Computed values

| crystal | space group | theory | incompressibility [GPa] | observed |
|---|---|---|---|---|
| ReGd₂O₅ | P4/n | r2SCAN meta-GGA | 145 | - |
| NiPtSi2 | P21/m | r2SCAN meta-GGA | 188 | - |
| AlNiTa | Amm2 | r2SCAN meta-GGA | 191 | - |
| Sn₃Tl₂Au | Cm | r2SCAN meta-GGA | 40 | - |
| Ir₂Sr₂Ge | Immm | r2SCAN meta-GGA | 89 | - |
| P2O5 | Fdd2 | r2SCAN+rVV10 | 50 | P2O5 (amorphous): bulk modulus 25.3 GPa |
| CrTi₄Ge₃ | I4/mcm | r2SCAN meta-GGA | 134 | - |
| HgPo | Fm-3m | r2SCAN+rVV10 | 54 | - |
| MgMnCl4 | R-3m | r2SCAN+U+rVV10 | 24 | - |
| Mn₃WB₄ | Pm | r2SCAN meta-GGA | 257 | - |
| Ti₈O₂N₃ | R3̄m | r2SCAN meta-GGA | 202 | - |
| Mn₃SiC | Cmcm | r2SCAN meta-GGA | 187 | - |
| Cd₃As₂O₈ | P2₁/c | r2SCAN+rVV10 | 83 | - |
| wurtzite InAs | P6₃mc | r2SCAN+rVV10 | 60 | InAs (F-43m): bulk modulus 59.1 GPa (300 K) |
| NiMo₃ | Pm3̄n | r2SCAN meta-GGA | 264 | - |
| orthorhombic Ca₂Si | - | r2SCAN meta-GGA | 39 | - |